Computed values

bare TiN(100), reaction [C5H8O2]H* + RuO4 → [C5H8O2]ORuO2(OH)* at a full inhibitor layer of pivalic acid (bound by tBuCOOH → C5H9O2* + ½ H2; 3.9 per nm²), 1.78 nm² cell, gas at 10 Pa / transition-state theory on r2SCAN+rVV10 (remark: not checked against measurements; an unconfirmed saddle; each molecule is taken to wait as the bound ion; its electronic state is in doubt; the adsorbed precursor is ionized, so this holds only at about one per cell; the reference layer relaxed to a lower form; with estimated vibrations) / log10 of the prefactor of the reaction from the adsorbed state in s⁻¹ (250 °C) 10.8 / log10 of the rate constant of the reaction from the adsorbed state in s⁻¹ (250 °C) -3.5
bare Cu(111) slab, reaction [C2H3O2]* + MoO2Cl2 → Cl* + [C2H3O2]MoO2Cl* at a full inhibitor layer of acetic acid (bound by AcOH → C2H3O2* + ½ H2; 6.7 per nm²), A = 1.48 nm², P = 10 Pa / transition-state theory on r2SCAN+rVV10 (remark: not checked against measurements; from a constrained structure, not a true saddle; the top may be a constrained point on the way into the layer; with estimated vibrations) / log10 of the prefactor of the reaction from the adsorbed state in s⁻¹ (400 °C) 12.6
bare W(110) slab, reaction HfCl4 → HfCl3* + Cl* at a full inhibitor layer of butylamine (bound by BuNH2 → C4H10N* + ½ H2; 6.1 per nm²), less one molecule per cell,, A = 1.48 nm², P = 10 Pa / transition-state theory on r2SCAN+rVV10 (remark: not checked against measurements; from a constrained structure, not a true saddle; the inhibitors move aside, over an unknown barrier; the top may be a constrained point on the way into the layer; the top of the way in, as none of the reaction's own was located; with estimated vibrations) / log10 of the prefactor of the reaction from the adsorbed state in s⁻¹ (250 °C) 11.6
a-HfO$_{2}$ with an OH site density of 6.7 sites/nm², reaction O-H* + LaCp3 → O-La(C5H5)2* + CpH (LaCp3 = tris(cyclopentadienyl)lanthanum) at a full inhibitor layer of aniline (bound by aniline + OH* → C6H6N* + H2O; 4.2 per nm²), less one molecule per cell,, A = 1.19 nm², P = 10 Pa / transition-state theory on r2SCAN+rVV10 (remark: not checked against measurements; a surface atom is drawn up, over an unknown barrier; an unconfirmed saddle; one patch of a glass that a learned potential made; with estimated vibrations) / log10 of the prefactor of the reaction from the adsorbed state in s⁻¹ (250 °C) 13.7 / log10 of the rate constant of the reaction from the adsorbed state in s⁻¹ (250 °C) -7.1
bare Ru(0001), reaction [C6H5S]* + Ru(EtCp)2 → EtCp* + [C6H5S]Ru(EtCp)* (Ru(EtCp)2 = bis(ethylcyclopentadienyl)ruthenium) at a full inhibitor layer of benzenethiol (bound by PhSH → C6H5S* + ½ H2; 1.9 per nm²), 1.57 nm² cell, gas at 10 Pa / transition-state theory on r2SCAN+rVV10 (remark: not checked against measurements; from a constrained structure, not a true saddle; with estimated vibrations) / log10 of the prefactor of the reaction from the adsorbed state in s⁻¹ (250 °C) 12.8 / log10 of the rate constant of the reaction from the adsorbed state in s⁻¹ (250 °C) -20.8